Calculations on an H interstitial defect near the SiO2–GaN(1-100) interface (5.7 Å into the GaN from interface 1, bonded to 1 Ga + 1 N at charge +1, bonded to 3 Ga at charge -1) with r²SCAN (remark: one site in one model; the same calculation in HSE06 missed its lab check) yield a transition level above valence band of GaN (+1/-1) of 2.17 eV.
Calculations on an N dangling bond (backed by three Ga) with added F near the interface of Al2O3 on GaN(0001) (1.3 Å into the GaN from interface 2, the N face, (000-1), of GaN against Al2O3) with HSE (remark: one site in one model; a lower structure may be missing; the passivant doesn't stay bonded at the defect; the defect moves or rebonds away from this site; this method missed its lab check) yield a transition level above valence band of GaN (0/-1) of 1.46 eV and a transition level above valence band of GaN (-1/-2) of 1.97 eV.